DFT results

When AcTeSe (P4/nmm) is calculated with r2SCAN+rVV10, from the optical spectrum, the free-carrier plasma frequency ωp is 5.16 eV.
We ran r2SCAN on Ca2TiV2F18 (P-1) and found that its pressure coefficient of the mean refractive index is 26.74 10⁻³ per GPa, its highest photoelastic stress coefficient is 7.27 per TPa and its max. Brillouin FOM (n⁷p²/ρv) is 198.6 10⁻⁹ m² s/kg.